Calculated properties

We ran DFT-r2SCAN on Ti3SiN (0 1 0) (space group Cmcm, No. 63) (Si termination above 2 Ti) and found that its direction-averaged surface stress (tensile positive) is 0.6 N/m.
When a missing S atom (v_S) in Ag2GaAlS4 (space group I-4, No. 82) is calculated with r²SCAN with HSE06 band edges, the unpaired electron count at charge +2 is 0.00, the unpaired electron count at charge 0 is 0.00, the unpaired electron count at charge -1 is 1 and the unpaired electron count at charge -2 is 0.00.
We ran DFT-HSE06 on a Si–F defect pair (Si_C–F_i) in 4H-carborundum (remark: shallow levels aren't counted) and found that its highest stable charge state is 3 e and its most negative stable charge state is -1 e.
When inverse spinel magnesium gallium oxide (0 0 1) (space group P4122, No. 91) (half a layer of Ga termination above MgGaO4, from the bulk band edges) is calculated with DFT-r2SCAN, the E_vac − E_VBM is 6.75 eV.
We ran DFT-r2SCAN on TmMn2 (10-11) (space group P63/mmc, No. 194) (Mn termination above Mn and TmMn) and found that its workfunction is 3.50 eV.
When a dilute Ta impurity in MnGaGe (space group P4/nmm, No. 129) is calculated with DFT-r2SCAN (remark: it replaces Mn; with a chemical potential of -0.4 eV for the replaced atom), the E_sol relative to the pure solute element is -0.56 eV.
We ran r²SCAN with HSE06 band edges on F substituting for Te (F_Te) in CoGeTe (space group Pbca, No. 61) and found that its E_ZPL (electron capture, initial charge +1) is 0.58 eV, its lattice reorganization energy λ (e⁻ capture, initial q = +1) is 0.08 eV, its emission peak energy for radiative electron capture in charge state +1 is 0.50 eV and its PL FWHM (300 K, electron capture, initial charge +1) is 0.15 eV.
When Ho5Sb3 (10-11) (space group P63/mcm, No. 193) (Sb termination above Ho and, on the other side, 2 Ho termination above Sb) is calculated with r²SCAN+rVV10, the mean surface energy γ is 1.28 J/m^2 and the mean direction-averaged surface stress (tensile positive) is 1.3 N/m.
We ran DFT-r2SCAN on Co2GaAl (1 1 1) (space group P4/mmm, No. 123) (Co2GaAl termination above Co2GaAl) and found that its surface formation energy is 1.92 J/m^2.
We ran r²SCAN with HSE06 band edges on interstitial Hf (Hf_i) in Hf2N2S (space group P-3m1, No. 164) (remark: further charges may be stable) and found that its E_ZPL (electron capture, initial charge +3) is 1.16 eV, its lattice reorganization energy λ (e⁻ capture, initial q = +3) is 0.32 eV, its average phonon energy for electron capture in charge state +3 is 59 meV, its S (Huang–Rhys, lower bound) for e⁻ capture at q = +3 is 5.4, its classical electron capture barrier ΔE_b (initial charge +3) is 0.55 eV and its emission peak energy for radiative electron capture in charge state +3 is 0.84 eV.
We ran r²SCAN+rVV10 with HSE06 band edges on Rb vacancy in RbAgSe4 (space group P212121) (remark: further charges may be stable) and found that its E(0/-) - E_VBM is 0.12 eV and its E_CBM - E(0/-) is 1.83 eV.
We ran r²SCAN with HSE06 band edges on antisite Ga on the Ge sublattice (Ga_Ge) in Na2Ga2GeO6 (space group C2/m, No. 12) (remark: further charges may be stable) and found that its E_ZPL (electron capture, initial charge 0) is 3.68 eV, its lattice reorganization energy λ (e⁻ capture, initial q = 0) is 1.30 eV, its average phonon energy for electron capture in charge state 0 is 58 meV, its S (Huang–Rhys, lower bound) for e⁻ capture at q = 0 is 22.5, its classical electron capture barrier ΔE_b (initial charge 0) is 1.08 eV and its emission peak energy for radiative electron capture in charge state 0 is 2.38 eV.
When interstitial Se (Se_i) in Mg2OSe (space group Pmmn, No. 59) is calculated with r²SCAN with HSE06 band edges, the unpaired electron count at charge +2 is 0.00, the unpaired electron count at charge +1 is 1, the unpaired electron count at charge 0 is 0.00 and the unpaired electron count at charge -2 is 0.00.
When Al substituting for Sn (Al_Sn) in dolomite-type CaSn(BO3)2 is calculated with r²SCAN with HSE06 band edges (remark: further charges may be stable), the E(0/-) - E_VBM is 1.79 eV and the E_CBM - E(0/-) is 4.09 eV.
We ran DFT-r2SCAN on kagome CoSn (10-11) (half a layer of Co termination above Sn) and found that its direction-averaged surface stress (tensile positive) is 0.8 N/m.
We ran DFT-r2SCAN on tetragonal silicon(IV) sulfide (1 1 0) (space group I-42d, No. 122) (S termination above Si) and found that its E − E_VBM of occupied surface states is 0.60 eV, its unoccupied surface-state depth (E_c − E_ss) is 0.11 eV and its direction-averaged surface stress (tensile positive) is 0.1 N/m.